First-principles data

4H-SiC (P63mc) with a substitutional P concentration of 1.0×10²¹/cm³ (2.08% of C lattice sites), periodic array of neutral dopants, site beside 4 Si (hexagonal), at the undoped r2SCAN lattice, site symmetry 3m, no spin-orbit coupling; LAK on r2SCAN geometries (remark: not checked against measurements); calculated band gap Eg of the undoped host: 3.008 eV
the reaction AlH(acac)* → Al(acac)* + H* on Ru(0001), acac: acetylacetonate; rev-vdW-DF2 (remark: this method missed its lab check); forward barrier Ea,fwd, referenced to the adsorbed reactant: 0.08 eV
the aqueous conversion of [Ti(C2H3O2)(OH)3(H2O)] (octahedral, singlet, ligand bound by 2 carboxyl O) to [Ti(C2H3O2)(OH)3(H2O)2] (octahedral, singlet, ligand bound by 1 carboxyl O), balanced by liquid water; ligand, in any protonation state: acetate; ωB97M-V/SMD//B3LYP-D4 with 12 explicit outer waters and a learned potential's vibrations (remark: not checked against measurements; unsure by about 10 kJ/mol); standard Gibbs free energy change at 25 °C: 6.0 kJ/mol
amorphous SiO2 with 4.1 OH per nm², reaction O-H* + AlEt3 → O-AlEt2* + C2H6 (AlEt3 = triethylaluminium), 1.45 nm² cell, gas at 10 Pa; transition-state theory on ωB97M-V//r2SCAN+rVV10 (remark: r2SCAN+rVV10 missed its lab check on sticking probabilities; one patch of a glass that a learned potential made; the slab has a lower form); log10 of the site-normalized net reaction rate in s⁻¹ at 150 °C, with competing channels neglected: 4.4; log10 of the site-normalized net reaction rate in s⁻¹ at 250 °C, with competing channels neglected: 4.3; log10 of the site-normalized net reaction rate in s⁻¹ at 350 °C, with competing channels neglected: 4.2; log10 of the site-normalized net reaction rate in s⁻¹ at 450 °C, with competing channels neglected: 3.7
initially adsorbate-free monoclinic HfO₂(1̄11) after uptake of 10.7 HBr per nm², 1.31 nm² cell; HSE06//r2SCAN+rVV10 (remark: a rebuilt layer, which a real surface needn't reach); vacuum potential energy step change from the unmodified surface, relative to the deep-slab potential: 1.35 eV
one K atom on free-standing monolayer h-BN with a six-atom hole (one ring); rev-vdW-DF2 on r2SCAN+rVV10 geometries (remark: the same calculation in r2SCAN+rVV10 missed its lab check); E_ads at the most favorable site, referenced to the isolated atom, positive for binding: 3.00 eV; ΔE at the most stable site, relative to an adatom on the defect-free sheet: -2.78 eV
monoclinic (P21/c) Hf0.5Zr0.5O2 with S on 3.12% of the anion sites, stress-free, one quasi-random Hf16Zr16O62S2 cell; DFT-HSE06; orientationally averaged static dielectric constant, clamped cell: 19.3; smallest principal static relative permittivity, strain-clamped: 16.2; intermediate principal value of the clamped static dielectric tensor: 20.1; highest principal static k value at fixed strain: 21.6
glassy In₂O₃, In atom (bonded to 5 O; to 6 O without the defect; 2.74 Å from the defect) at interstitial H (charge +1; as a hydroxyl; nearest metals In at 2.5 Å, In at 2.6 Å, In at 2.7 Å, In at 2.7 Å and In at 2.7 Å); LAK on r2SCAN geometries (remark: such values missed their lab check, which had only other elements; a learned potential made the glass); nuclear quadrupole interaction constant C_Q(¹¹⁵In): 367 MHz
low-density a-InGaZnO₄ (ρ = 4.75 g/cm³), O atom (neighbours Ga at 1.84 Å (which has 5 O), Zn at 1.88 Å (4 O), In at 2.09 Å (5 O); 2.75 Å from the defect) at interstitial H (charge -1; as H on metal; nearest metals In at 1.9 Å, In at 1.9 Å, Ga at 3.2 Å, Ga at 3.2 Å and Zn at 3.3 Å); HSE06 on r2SCAN geometries (remark: such values missed their lab check; a learned potential made the glass; usually not the lowest form at this charge; includes a lasting rearrangement of the glass); ¹⁷O quadrupole coupling constant (C_Q): 5.03 MHz; EFG tensor asymmetry: 0.57
glassy Ga₂O₃, O atom (bonded to 3 Ga; 3.31 Å from the defect) at an O vacancy holding one H (charge +1; as H on metal; the missing O was bonded to 3 Ga; nearest metals Ga at 1.8 Å, Ga at 2.0 Å, Ga at 2.9 Å, Ga at 3.0 Å and Ga at 3.4 Å); DFT-r2SCAN (remark: not checked against measurements; a learned potential made the glass; without the cell's charged background, about 0.2 eV higher per unit of positive charge; with the core hole its sign may differ); initial-state contribution to the O 1s binding energy shift from the average over O atoms in the defect-free film: 0.48 eV; initial-state O 1s core-level shift (CLS) from the same atom's binding energy in the pristine structure: -0.27 eV
amorphous indium gallium zinc oxide with an atomic ratio of In:Ga:Zn = 3:1:2, O atom (bonded to 2 In and 1 Ga; 3.35 Å from the defect) at an O vacancy (charge 0; the missing O was bonded to 1 In and 3 Zn; nearest metals In at 1.7 Å, Zn at 2.0 Å, Zn at 2.3 Å, Zn at 2.5 Å and Zn at 3.4 Å); LAK on r2SCAN geometries (remark: such values missed their lab check; a learned potential made the glass; it may ionize in a larger cell); ¹⁷O quadrupole coupling constant (C_Q): 4.59 MHz
free-standing ZrO₂ slab (parent phase: tetragonal P42/nmc, orientation: (112), cation layers: 8), indexed on a 3.6 × 3.6 × 5.2 Å cell, with 1 × (O added as a peroxide) on each face per 37 Å² cell; r2SCAN+rVV10 (remark: not checked against measurements); mean bond length of surface oxygen with 2 cation neighbours: 2.03 Å; average net atomic charge (Bader) of surface oxygen with 2 cation neighbors: -1.25 e; mean bond length of surface oxygen with 3 cation neighbours: 2.11 Å; average net atomic charge (Bader) of surface oxygen with 3 cation neighbors: -1.31 e; mean bond length of peroxide O bound to 2 cations (at the surface): 2.22 Å; mean Bader charge of peroxide O bound to 2 cations (at the surface): -0.69 e
SiH₃ adlayer on the Si-terminated C49-TiSi₂(021) surface (a < c < b), 1.36 nm² cell; RPBE//rev-vdW-DF2 (remark: not checked against measurements; the surface itself rearranges; at best metastable in rev-vdW-DF2); adsorbate formation energy averaged over the layer, 11.1 nm⁻², with chemical potentials set by SiH₄(g) and H₂(g): 0.91 eV
Si vacancy near the interface of SiO2 on Si(001) under 1.5% biaxial tension, 7.6 Å into the Si from interface 1, at a site bonded to 4 Si; TASK (remark: one site in one model; the same calculation in HSE06 missed its lab check); effective electron correlation energy, U_eff, of the defect in charge state +1: 0.50 eV; effective electron correlation energy, U_eff, of the defect in charge state 0: 0.45 eV
the gas-phase ion-pair formation e⁻ + GeH3(iBu) → GeH2(iBu)⁺ + H⁻ + e⁻; r2SCAN-D4//ωB97X-D3(BJ) (remark: not checked against measurements); thermochemical onset at 0 K: 9.74 eV
anatase (TiO₂), Ge on the Ti site (GeTi), in its lowest form at each charge; DD-r2SCAN (remark: the supercell may bias an open shell's anisotropy; not checked against measurements); sensitivity of the defect formation energy to biaxial tensile strain in the (001) plane, charge state +1, electron chemical potential at the VBM: 43 meV/%; strain derivative of the defect formation energy for uniaxial stress along [100] (tensile strain positive), charge state +1, EF at the VBM, minimum over defect orientations: -1 meV/%; upper limit over orientations of the formation energy vs. tensile strain slope, uniaxial stress along [100], charge +1, Fermi energy at the valence band edge: 36 meV/%